r2SCAN gives a Sb-on-Y substitution in cubic Y2O3 (charge -2, on the Y site with 6 O at 2.25 to 2.33 Å, atom: Sb with 3 O at 2.11 to 2.54 Å, part of the defect) a ground-state Bader charge of Sb of 0.70 e.